Calculated properties

When a Ga atom (bonded to 4 O; to 6 O without the defect; 2.04 Å from the defect) at an O vacancy (charge +2; the missing O was bonded to 2 In and 1 Ga; nearest metals Ga at 2.0 Å, In at 2.5 Å, In at 3.0 Å, In at 3.2 Å and Ga at 3.4 Å) in non-crystalline In-Ga oxide of metal composition In:Ga = 3:1 is calculated with HSE06 on r²SCAN geometries (remark: such values missed their lab check; a learned potential made the glass; includes a lasting rearrangement of the glass; the sign means little, as η is near 1), the ⁷¹Ga quadrupolar coupling constant C_Q is -19.5 MHz.
When a Ga atom (bonded to 5 O; to 4 O without the defect; 2.40 Å from the defect) at interstitial H (charge +1; as a hydroxyl; nearest metals Ga at 2.4 Å, In at 2.6 Å, Ga at 2.8 Å, Ga at 2.9 Å and In at 3.0 Å) in non-crystalline In-Ga oxide of metal composition In:Ga = 2:1 is calculated with HSE06 on r²SCAN geometries (remark: such values missed their lab check; a learned potential made the glass; the sign means little, as η is near 1), the ⁷¹Ga quadrupolar coupling constant C_Q is -23.9 MHz.
When a Ga atom (bonded to 4 O at 1.83 to 1.89 Å) (the higher in coupling of 2 such) in non-crystalline Ga-Zn oxide of metal composition Ga:Zn = 2:1 (sample 3, generated by quenching, no defect introduced) is calculated with HSE06 on r²SCAN geometries (remark: such values missed their lab check; a learned potential made the glass), the ⁷¹Ga quadrupolar coupling constant C_Q is -10.7 MHz.
We ran r2SCAN on a Ga atom (bonded to 4 O at 1.84 to 1.94 Å) in amorphous InGaZnO_x (In/Ga/Zn molar ratio 1/4/1) (sample 8, generated by quenching, no defect introduced) (remark: such values missed their lab check; a learned potential made the glass) and found that its ⁷¹Ga quadrupolar coupling constant C_Q is -12.9 MHz and its EFG tensor asymmetry is 0.75.
We ran HSE06 on r²SCAN geometries on a Ga atom (bonded to 6 O at 1.88 to 2.31 Å) in amorphous InGaZnO_x (In/Ga/Zn molar ratio 3/2/1) (sample 6, generated by quenching, no defect introduced) (remark: such values missed their lab check; a learned potential made the glass) and found that its ⁷¹Ga quadrupolar coupling constant C_Q is -26.2 MHz.
We ran LAK on r²SCAN geometries on a Ga atom (bonded to 4 O; 3.57 Å from the defect) at an O vacancy holding one H (charge +1; as H on metal; the missing O was bonded to 3 Ga; nearest metals Ga at 1.8 Å, Ga at 1.9 Å, Ga at 2.2 Å, Ga at 3.6 Å and Ga at 3.8 Å) in non-crystalline In-Ga oxide of metal composition In:Ga = 1:5 (remark: such values missed their lab check; a learned potential made the glass) and found that its ⁷¹Ga quadrupolar coupling constant C_Q is 17.4 MHz.
When a Ga atom (bonded to 4 O; 3.57 Å from the defect) at an O vacancy with one H 2.5 Å away (charge -1; as H on metal; the missing O was bonded to 2 In, 1 Ga and 1 Zn; the metals nearest to the vacant site are In at 1.8 Å, In at 1.9 Å, Ga at 2.3 Å, Zn at 2.5 Å and Zn at 3.7 Å) in amorphous In-Ga-Zn oxide (In:Ga:Zn = 1:3:2) is calculated with LAK on r²SCAN geometries (remark: such values missed their lab check; a learned potential made the glass; metals trap two of the electrons, and in HSE06 such forms are almost never as stable as charge +1), the ⁷¹Ga quadrupolar coupling constant C_Q is -9.8 MHz.
We ran r2SCAN on a Ga atom (bonded to 5 O; to 4 O without the defect; 2.60 Å from the defect) at interstitial H (charge -1; as a hydroxyl; nearest metals Ga at 2.4 Å, Ga at 2.5 Å, Ga at 2.6 Å, Ga at 2.6 Å and Ga at 2.9 Å) in non-crystalline Ga-Zn oxide of metal composition Ga:Zn = 5:1 (remark: such values missed their lab check; a learned potential made the glass; metals trap two of the electrons; includes a lasting rearrangement of the glass) and found that its ⁷¹Ga quadrupolar coupling constant C_Q is 24.5 MHz and its EFG tensor asymmetry is 0.79.
When a Ga atom (bonded to 3 O and 1 H; to 4 O without the defect; 1.69 Å from the defect) at an O vacancy holding one H (charge +1; as H on metal; the missing O was bonded to 2 Ga and 1 Zn; nearest metals Ga at 1.8 Å, Ga at 1.8 Å, Zn at 2.6 Å, Zn at 3.2 Å and Ga at 3.4 Å) in amorphous InGaZnO_x (In/Ga/Zn molar ratio 1/3/6) is calculated with r2SCAN (remark: such values missed their lab check; a learned potential made the glass), the ⁷¹Ga quadrupolar coupling constant C_Q is 18.0 MHz and the EFG tensor asymmetry is 0.31.
When a Ga atom (bonded to 4 O; 3.74 Å from the defect) at interstitial H (charge -1; as H on metal; nearest metals Ga at 1.6 Å, Ga at 2.5 Å, Ga at 3.0 Å, Ga at 3.2 Å and Ga at 3.3 Å) in amorphous Ga₂O₃ is calculated with r2SCAN (remark: such values missed their lab check; a learned potential made the glass; usually not the lowest form at this charge; includes a lasting rearrangement of the glass), the ⁷¹Ga quadrupolar coupling constant C_Q is -13.9 MHz and the EFG tensor asymmetry is 0.68.
When a Ga atom (bonded to 4 O; 3.30 Å from the defect) at an O vacancy (charge +2; the missing O was bonded to 2 Ga and 2 Zn; nearest metals Ga at 1.7 Å, Zn at 2.1 Å, Ga at 2.5 Å, Zn at 2.7 Å and Ga at 3.1 Å) in amorphous InGaZnO4 of low density (4.75 g/cm³) is calculated with LAK on r²SCAN geometries (remark: such values missed their lab check; a learned potential made the glass; includes a lasting rearrangement of the glass), the ⁷¹Ga quadrupolar coupling constant C_Q is 26.2 MHz.
We ran LAK on r²SCAN geometries on a Ga atom (with a share of the trapped electrons; neighbours O at 1.87, 1.97 and 1.99 Å; nearest metal Ga at 2.67 Å; 1.71 Å from the defect) at an O vacancy (charge 0; the missing O was bonded to 3 Ga; nearest metals Ga at 1.6 Å, Ga at 1.7 Å, Ga at 2.3 Å, Ga at 2.9 Å and Ga at 3.1 Å) in non-crystalline In-Ga oxide of metal composition In:Ga = 1:2 (remark: such values missed their lab check; a learned potential made the glass) and found that its ⁷¹Ga quadrupolar coupling constant C_Q is -28.1 MHz and its EFG tensor asymmetry is 0.47.